* Zr₂Ni₄ZnAl in P-3m1, No. 164: DFT (r2SCAN) density of states within about 0.2 eV of the Fermi energy 0.675 states/eV per atom
* PbHgSSe in P6₃mc, No. 186, external pressure of 1 GPa: r²SCAN+rVV10+SOC calculated minimum direct band gap 0.929 eV
* SnGe3Si8 in P3m1: PET-MAD-S 1.6 (machine-learned potential) volume 22 Å³ per atom
* Sr₃Cu₂AgAs₃ in R32, No. 155: hybrid DFT (HSE06) density of states within about 0.4 eV of the Fermi energy 0.093 states/eV per atom, Hill-averaged shear modulus GH 36.72 GPa, E_Hill 90.74 GPa, max. Γ phonon freq. (computed cell) 214.9 cm^-1, energy of mixing ΔE_mix (reference states: SrCuAs and SrAgAs, both in space group P-6m2) 0.561 meV atom⁻¹, isotropic Poisson ratio (VRH) 0.235